r2SCAN with HSE06 band edges gives Ni_{Ga} in AlGa3P4 (space group P-43m) (ordered alloy, elemental reference states for all atomic chemical potentials) (remark: not checked against measurements) a formation energy with Fermi level in mid gap of 1.57 eV and a most stable charge with Fermi level in mid gap of -1 e.
r2SCAN with HSE06 band edges gives Bi_{Nb} in zeta-Nb2O5 (chemical potentials referenced to the elemental phases) (remark: not checked against measurements) a formation energy with Fermi level in mid gap of 7.68 eV and a most stable charge with Fermi level in mid gap of 0.00 e.
HSE predicts that interstitial Ni in ZrSiO4 (space group I41/amd) (with the pure elements as reservoirs) (remark: a lower state may be missing; a hybrid suits this metal reservoir poorly; not checked against measurements) has a formation energy with Fermi level in mid gap of 2.02 eV, a most stable charge with Fermi level in mid gap of 2 e, a formation energy with Fermi level at valence band top (charge +3) of -4.75 eV, a formation energy with Fermi level at valence band top (charge +2) of -4.44 eV, a formation energy with Fermi level at valence band top (charge +1) of -1.02 eV and a formation energy with Fermi level at valence band top (charge 0) of 4.04 eV.
HSE predicts that Na on Zn's site in MgZn3Se4 (space group P-43m) (an ordered alloy, with the pure elements as reservoirs) (remark: a lower state may be missing; not checked against measurements) has a formation energy with Fermi level in mid gap of 0.57 eV, a most stable charge with Fermi level in mid gap of -1 e, a formation energy with Fermi level at valence band top (charge +1) of 1.67 eV, a formation energy with Fermi level at valence band top (charge 0) of 1.69 eV and a formation energy with Fermi level at valence band top (charge -1) of 1.89 eV.
r2SCAN with HSE06 band edges gives Er_{Y} in Al3N4Y (space group Cm) (ordered alloy, elemental reference states for all atomic chemical potentials) (remark: the guest's 4f shell is frozen; not checked against measurements) a formation energy with Fermi level in mid gap of -0.20 eV and a most stable charge with Fermi level in mid gap of 0.00 e.
rev-vdW-DF2 with HSE06 band edges predicts that Pb_{C} in CN4Si2 (space group Aea2) (chemical potentials referenced to the elemental phases) (remark: not converged with the cell's size; not checked against measurements) has a formation energy with Fermi level in mid gap of 4.72 eV and a most stable charge with Fermi level in mid gap of -1 e.
rev-vdW-DF2 with HSE06 band edges gives Na_{Al} in Al7BN8 (space group Cm) (ordered alloy, 4-fold N-coordinated 4b site, mean host bond length 1.90 Å, pure-element chemical potentials) (remark: a lower state may be missing; not converged with the cell's size; not checked against measurements) a formation energy with Fermi level in mid gap of 5.08 eV and a most stable charge with Fermi level in mid gap of -2 e.
r2SCAN with HSE06 band edges gives Pd_{Ge} in hexagonal GeO2 (chemical potentials referenced to the elemental phases) (remark: not checked against measurements) a formation energy with Fermi level in mid gap of 7.19 eV and a most stable charge with Fermi level in mid gap of 0.00 e.
rev-vdW-DF2 with HSE06 band edges predicts that Sb on Pb's site in rock-salt PbSe (space group Fm-3m) (with the pure elements as reservoirs) (remark: not checked against measurements) has a formation energy with Fermi level in mid gap of 0.89 eV and a most stable charge with Fermi level in mid gap of 1 e.
HSE predicts that Na_{Al} in Al4AsSb3 (space group P-43m) (ordered alloy, elemental reference states for all atomic chemical potentials) (remark: not checked against measurements) has a formation energy with Fermi level in mid gap of 1.90 eV, a most stable charge with Fermi level in mid gap of -2 e, a formation energy with Fermi level at valence band top (charge -1) of 2.66 eV and a formation energy with Fermi level at valence band top (charge -2) of 3.32 eV.
HSE gives Pd_{Sn} in O4SnZn2 (space group P4122) (chemical potentials referenced to the elemental phases) (remark: a hybrid suits this metal reservoir poorly; not checked against measurements) a formation energy with Fermi level in mid gap of 3.91 eV, a most stable charge with Fermi level in mid gap of 0.00 e, a formation energy with Fermi level at valence band top (charge +2) of 3.44 eV, a formation energy with Fermi level at valence band top (charge +1) of 3.63 eV, a formation energy with Fermi level at valence band top (charge 0) of 3.91 eV and a formation energy with Fermi level at valence band top (charge -1) of 6.85 eV.
rev-vdW-DF2 with HSE06 band edges gives K_{i} in HfO4Zr (space group P21) (ordered alloy, elemental reference states for all atomic chemical potentials) (remark: a lower state may be missing; not checked against measurements) a formation energy with Fermi level in mid gap of 5.39 eV and a most stable charge with Fermi level in mid gap of 1 e.
r2SCAN+rVV10 with HSE06 band edges predicts that Y on Sb's site in BiSbTe3 (space group P2/m) (an ordered alloy, with the pure elements as reservoirs) (remark: an unsure finite-size correction; not checked against measurements) has a formation energy with Fermi level in mid gap of -3.66 eV and a most stable charge with Fermi level in mid gap of 0.00 e.
rev-vdW-DF2 with HSE06 band edges gives vanadium (V, which isn't a vacancy) on Mg's site in rutile MgF2 (space group P42/mnm) (with the pure elements as reservoirs) (remark: not checked against measurements) a formation energy with Fermi level in mid gap of 2.82 eV and a most stable charge with Fermi level in mid gap of 1 e.
r2SCAN with HSE06 band edges predicts that Ca_{Ga} in AlAs8Ga7 (space group F-43m) (ordered alloy, Wyckoff 24g, coordinated by 4 As at an average 2.46 Å, chemical potentials set to the elemental phases (all Δμ = 0)) (remark: not checked against measurements) has a formation energy with Fermi level in mid gap of 0.30 eV and a most stable charge with Fermi level in mid gap of -1 e.
rev-vdW-DF2 with HSE06 band edges gives interstitial Ag in zinc-blende GaP (space group F-43m) (with the pure elements as reservoirs) (remark: a lower state may be missing; not checked against measurements) a formation energy with Fermi level in mid gap of 2.75 eV and a most stable charge with Fermi level in mid gap of 1 e.
rev-vdW-DF2 with HSE06 band edges gives Cd_{Mo} in 2H-MoTe2 (space group P63/mmc) (chemical potentials referenced to the elemental phases) (remark: not checked against measurements) a formation energy with Fermi level in mid gap of 3.23 eV and a most stable charge with Fermi level in mid gap of 0.00 e.
rev-vdW-DF2 with HSE06 band edges predicts that Au_{Al} in Al8As7Sb (space group F-43m) (ordered alloy, 16e, first shell of 3 As and 1 Sb at 2.49 Å on average, atoms exchanged with elemental reservoirs) (remark: not checked against measurements) has a formation energy with Fermi level in mid gap of 2.30 eV and a most stable charge with Fermi level in mid gap of -1 e.
r2SCAN+rVV10 with HSE06 band edges predicts that Te on Se's site in cristobalite-like GeSe2 (space group I-42d) (with the pure elements as reservoirs) (remark: not checked against measurements) has a formation energy with Fermi level in mid gap of 0.53 eV and a most stable charge with Fermi level in mid gap of 0.00 e.
r2SCAN with HSE06 band edges gives Cd_{Al} in zinc-blende AlP (chemical potentials referenced to the elemental phases) (remark: not checked against measurements) a formation energy with Fermi level in mid gap of 1.87 eV and a most stable charge with Fermi level in mid gap of -1 e.
r2SCAN+rVV10 with HSE06 band edges predicts that interstitial Na in galena (PbS) (space group Fm-3m) (with the pure elements as reservoirs) (remark: a lower state may be missing; not checked against measurements) has a formation energy with Fermi level in mid gap of -0.19 eV and a most stable charge with Fermi level in mid gap of 1 e.
HSE gives Zn_{i} in Al3InP4 (space group P-43m) (ordered alloy, elemental reference states for all atomic chemical potentials) (remark: a lower state may be missing; not checked against measurements) a formation energy with Fermi level in mid gap of 1.85 eV, a most stable charge with Fermi level in mid gap of 2 e, a formation energy with Fermi level at valence band top (charge +2) of -0.55 eV, a formation energy with Fermi level at valence band top (charge +1) of 1.18 eV and a formation energy with Fermi level at valence band top (charge 0) of 3.07 eV.
HSE gives W on Hf's site in HfSiO4 (space group I41/amd) (with the pure elements as reservoirs) (remark: a hybrid suits this metal reservoir poorly; not checked against measurements) a formation energy with Fermi level in mid gap of 7.04 eV, a most stable charge with Fermi level in mid gap of 1 e, a formation energy with Fermi level at valence band top (charge +2) of 0.83 eV, a formation energy with Fermi level at valence band top (charge +1) of 3.42 eV, a formation energy with Fermi level at valence band top (charge 0) of 7.45 eV and a formation energy with Fermi level at valence band top (charge -1) of 12.87 eV.
r2SCAN with HSE06 band edges predicts that Cu on Bi's site in Aurivillius-phase SrBi2Ta2O9 (space group Cmc21) (in the growth that favours it most, with chemical potentials relative to the elements of -0.47 eV for Cu and -1.73 eV for Bi) (remark: not checked against measurements) has a formation energy with Fermi level in mid gap of 1.21 eV.